HSE06@PBE run on CdHgZnTe3, (010) film, about 9 Å thick ({100} on the underlying tetragonal axes), with S for the outermost Te finished: calculated band-gap energy = 1.24 eV
PBEsol+D3 run on In2PBr (Pmn2_1, orthorhombic), two-dimensional crystal, 1 ML finished: calculated band-gap energy = 0.25 eV
PBEsol run on GeSiO4 (P-42_1m, tetragonal), gallium replacing germanium, site fraction 1/4 finished: a = 4.317 angstrom, lattice parameter c = 5.608 angstrom, ⟨d⟩ from the doped site to its 6 NNs = 1.938 angstrom, volume change per atom = 1.033 %
B3LYP run on BaSrZrTiO6 (Pmm2, orthorhombic) finished: calculated band-gap energy = 4.22 eV